α-quartz silica, tin-tin pair (Sn(Si)–Sn(Si)), charge -1, spin 1/2, about C1 symmetry, nucleus: O with 1 Si at 1.60 Å and 1 Sn at 1.97 Å, 3.86 Å from the atom with the most spin by DFT-HSE06 (remark: a lower, rearranged state exists) → integrated p spin density inside the atomic PAW sphere 0.071 electrons